- SeSnTe (space group C2/m): PBE+D3(BJ) mass density 6.535 g/cm^3, mean nearest-neighbor separation 2.814 Å, unit-cell parameter a 13.35 Å, unit-cell edge length b 4.028 Å, c lattice constant 7.069 Å, β angle of the conventional unit cell 119.5 degrees
- HfSi8TiV2 (space group Amm2): DFT-PBEsol mass density 5.530 g/cm^3, mean nearest-neighbor separation 2.475 Å, unit-cell parameter a 7.153 Å, unit-cell edge length b 3.501 Å, c lattice constant 13.26 Å, mean bond length at the V site for 10-fold coordination 2.591 Å
- zinc-blende SiGe (space group F-43m), 1 + 1 superlattice: DFT-r2SCAN mass density 3.927 g/cm^3, mean nearest-neighbor separation 2.400 Å, unit-cell parameter a 5.543 Å, mean bond length at the Ge site for 4-fold coordination 2.400 Å, mean bond length at the Si site for 4-fold coordination 2.400 Å
- CNZr2 (space group P-6m2), 4 + 4 superlattice: DFT-PBEsol mass density 7.040 g/cm^3, mean nearest-neighbor separation 2.281 Å, unit-cell parameter a 3.223 Å, c lattice constant 21.87 Å, mean bond length at the N site for 6-fold coordination 2.313 Å, mean bond length at the C site for 6-fold coordination 2.305 Å
- Ba2F2IBr (space group P4mm), 1 + 1 superlattice: DFT-PBEsol mass density 5.384 g/cm^3, mean nearest-neighbor separation 2.921 Å, unit-cell parameter a 4.520 Å, c lattice constant 7.843 Å, mean bond length at the I site for 18-fold coordination 3.920 Å, mean bond length at the Br site for 18-fold coordination 3.847 Å
- KLiO6Ta2 (space group R3): DFT-PBEsol mass density 6.806 g/cm^3, mean nearest-neighbor separation 2.011 Å, unit-cell parameter a 5.538 Å, c lattice constant 13.88 Å, mean bond length at the Ta site for 3-fold coordination 1.919 Å
- CuRuRhNiAl4 (space group Pmm2), 1 + 1 superlattice: DFT-r2SCAN mass density 7.028 g/cm^3, mean nearest-neighbor separation 2.530 Å, unit-cell parameter a 2.990 Å, unit-cell edge length b 4.140 Å, c lattice constant 8.285 Å, mean bond length at the Ru site for 8-fold coordination 2.547 Å
- Al3As2Ga3P2Sb2 (space group Pm), 1 + 1 superlattice: DFT-PBEsol mass density 4.342 g/cm^3, mean nearest-neighbor separation 2.430 Å, unit-cell parameter a 5.737 Å, unit-cell edge length b 4.070 Å, c lattice constant 12.21 Å, β angle of the conventional unit cell 90.02 degrees